Computed values

compound & symmetry & system & functional & remark & result \\
\hline
Si(100)(2×1) with two F atoms per dimer (one on each Si) & - & etch step Cl2(g) → Cl (on a further Si) + Cl (on a further Si), with the surface's Si-Si parted (the first reaction of Cl2 near the Si-Si back bond of (*Si)SiF3; once the site has reacted with 2 F2), cell area 1.18 nm² & HSE06-D3(BJ)//r2SCAN+rVV10 & r2SCAN+rVV10 missed its lab check on barriers; a lower path may exist; another bond may react more easily & activation barrier (from the adsorbed state) 0.63 eV; transition-state energy (relative to the separated reactants) 0.40 eV; reverse barrier 4.02 eV; overall barrier (largest rise from any state to a later one) 0.63 eV \\
β-WB & - & - & DFT-r2SCAN & not checked against measurements & product ρλ of resistivity and mean free path (constant mean free path, along a) 8.94 ×10⁻¹⁶ Ω m²; product ρλ of resistivity and mean free path (constant mean free path, along b) 7.65 ×10⁻¹⁶ Ω m²; product ρλ of resistivity and mean free path (constant mean free path, along c) 5.69 ×10⁻¹⁶ Ω m²; product ρλ of resistivity and mean free path (constant mean free path, averaged over directions) 7.17 ×10⁻¹⁶ Ω m² \\
isolated neutral V–Y atom pair & - & lowest-lying state found, taken as positive with the positive pole at Y & scalar-relativistic r2SCAN & - & dipole moment (2 Å apart) 2.26 D; dipole moment (2.2 Å apart) 0.36 D \\
Rh self-adatom at a close-packed step on Rh(100) & - & - & transition-state theory on PBEsol & the same calculation in r2SCAN+rVV10 missed its lab check on barriers; the prefactor is assumed, and may be tenfold off & rate per path of descending the step by exchange (25 °C) 4.1e-08 s⁻¹; rate per path of descending the step by exchange (100 °C) 0.00039 s⁻¹; rate per path of descending the step by exchange (250 °C) 14 s⁻¹; rate per path of descending the step by exchange (400 °C) 4500 s⁻¹ \\
amorphous SiO2 with 4.1 OH per nm² & - & reaction O-H* + SiH2(NEt2)2 → O-SiH(NEt2)2* + H2 (first ligand exchange), 1.45 nm² cell & RPBE//r2SCAN+rVV10 & not checked against measurements; one patch of a glass that a learned potential made & adsorption energy before reaction (negative if bound) 0.23 eV; reaction energy (from the separated reactants to the separated products) -0.48 eV; reaction energy (from the separated reactants to the separated products, at the best site found) -0.65 eV; reaction energy (from the separated reactants to the adsorbed products, before desorption) -0.44 eV; desorption energy of the gaseous product -0.04 eV \\
the reaction TiBr4* + SiCl3* → TiBr3* + SiBrCl3* on Si-terminated C49-TiSi2(021) (axes a < c < b) & - & - & r2SCAN+rVV10//rev-vdW-DF2 & this method puts whole depositions too far uphill; the surface itself rearranges & reaction energy (each species adsorbed separately) -0.31 eV \\
amorphous InGaZnO4 of low density (5.24 g/cm³) & - & O atom (neighbours Ga at 1.84 Å (which has 3 O), Ga at 1.85 Å (4 O), Zn at 2.13 Å (4 O); 3.32 Å from the defect) at an O vacancy (charge +1; the missing O was bonded to 2 Ga and 1 Zn; nearest metals Ga at 1.8 Å, Zn at 2.1 Å, Ga at 2.7 Å, Zn at 3.1 Å and Zn at 3.6 Å) & DFT-r2SCAN & not checked against measurements; a learned potential made the glass; this form is never the stable one in HSE06 & isotropic ¹⁷O hyperfine coupling -43.3 MHz; principal ¹⁷O hyperfine value (smallest in size) -32.8 MHz; principal ¹⁷O hyperfine value (middle in size) -33.2 MHz; principal ¹⁷O hyperfine value (largest in size) -63.9 MHz \\
Ru(Me-amd)2(CO)2 adsorbed on Ru(10-11) & - & Me-amd: N,N'-dimethylacetamidinate & optB88-vdW//rev-vdW-DF2 & the same calculation in rev-vdW-DF2 missed its lab check; some starts fell apart, so it may be short-lived & adsorption energy (negative if bound) -5.21 eV; formation energy (against Ru(s), CH4(g), NH3(g), H2O(g) and H2(g)) 7.47 eV \\
bilayer MoSe2 (bottom)/WSSe (top, S-W-Se going up) with stacking sequence AbA CaC & - & stacking notation starts at the bottom, capitals mark anions, common in-plane lattice imposed on the layers & r2SCAN+rVV10 & not checked against measurements & energy relative to AbA BcB stacking 4.40 meV per unit cell; interlayer spacing between the facing atomic planes 3.196 Å; electrostatic potential step (vacuum above minus below) 721.8 mV; interlayer shear mode of rigid layers 15.3 cm-1; interlayer breathing mode of rigid layers 27.9 cm-1; electron transfer from the lower layer to the upper -0.33 ×10¹² cm⁻² \\
non-crystalline In–Ga–Zn oxide with [In]:[Ga]:[Zn] = 3:1:2 & - & O atom (bonded to 3 In at 2.03 to 2.10 Å), quenched structure 5, no defects & r2SCAN with semicore states & such values missed their lab check; a learned potential made the glass & quadrupole coupling C_Q of ¹⁷O 5.49 MHz \\
the gas-phase dissociative electron attachment e⁻ + FeI2(CO)3 → FeI2(CO)2⁻ + CO & - & - & PBE0-D3(BJ)//ωB97X-D3(BJ) & not checked against measurements; a ground state's spin is unsure & thermochemical threshold energy at 0 K -2.52 eV \\
TiSi & Pnma & free-standing 0.33 nm thick (100) film, 4 atomic layers, both faces Ti-terminated and cut 0.86 Å above the next Si layer, 300 K, current along [010] & DFT-r2SCAN & not checked against measurements; very sensitive to the Fermi level & ballistic conductance per width (Fermi level shifted by -0.2 eV) 2.76 G₀/nm; ballistic conductance per width (Fermi level shifted by -0.1 eV) 1.82 G₀/nm; ballistic conductance per width (Fermi level shifted by +0.1 eV) 0.995 G₀/nm; ballistic conductance per width (Fermi level shifted by +0.2 eV) 1.63 G₀/nm \\
O vacancy near the interface in HfO2/SiO2/Si(001) & - & 0.1 Å into the amorphous SiO2 from interface 2, the first interface of SiO2 with HfO2, at a site bonded to 2 Hf + 1 Si & TASK & one site in one model; shallow levels aren't counted & stable charge with the Fermi level at the VBM of Si 2 e; stable charge with the Fermi level at the CBM of Si 0.00 e \\
c-[CCCH2CHCCHCH2CH]* + O* → c-[CCCH2CHCCCH2CH]* + OH* on Ir(111) & - & - & harmonic transition-state theory on RPBE//rev-vdW-DF2 & a much lower path may exist & log10 of the forward rate constant in s⁻¹ (200 °C, per site at unit coverages) -0.6; log10 of the forward rate constant in s⁻¹ (300 °C, per site at unit coverages) 1.9; log10 of the forward rate constant in s⁻¹ (400 °C, per site at unit coverages) 3.6; log10 of the backward rate constant in s⁻¹ (300 °C, per site at unit coverages) 2.9 \\
bare Mo(110) surface & - & reaction MoCl5 → MoCl4* + Cl* at a full inhibitor layer of HCOOH (bound by HCOOH → CHO2* + ½ H2; 7.2 per nm²), less one molecule per cell,, 10 Pa gas pressure, 1.54 nm² cell & transition-state theory on optB88-vdW//r2SCAN+rVV10 & not checked against measurements; from a constrained structure, not a true saddle; the inhibitors move aside, over an unknown barrier; with estimated vibrations & log10 of the rate constant of the reaction from the adsorbed state in s⁻¹ (400 °C) 6.8 \\
an N dangling bond (backed by two Si) near the interface of Si3N4 on Si(001) & - & 1.6 Å into the amorphous Si3N4 from interface 2, total charge 0, reaction: N• + H2 → N-H + H & HSE06 + transition-state theory with a kT/h prefactor & one path at one site in one model; the bonds that change differ from those named; the released atom ends up bonded, not free; a carrier stays in the bands, so the reacting atoms have another charge; not checked against measurements & log10 of the zero-point-corrected forward rate per second (at 125 °C) 10.1; log10 of the zero-point-corrected forward rate per second (at 400 °C) 11.5; log10 of the zero-point-corrected reverse rate per second (at 125 °C) 7.4; log10 of the zero-point-corrected reverse rate per second (at 400 °C) 9.9 \\